First-principles data

BEEF-vdW predicts that Pd3MnZr4 (#123) has an electronic density of states near the Fermi level (within about 0.2 eV) of 0.942 states/eV per atom. PBEsol predicts that WMoV9 (#8) (at 4.5 GPa) has an electronic density of states near the Fermi level (within about 0.4 eV) of 1.317 states/eV per atom. WC gives ZrAu4 (I4/m) an electronic density of states near the Fermi level (within about 0.2 eV) of 0.387 states/eV per atom. HSE06 gives CuFeTa2 (#123) a calculated VBM–CBM gap of 0.0 eV.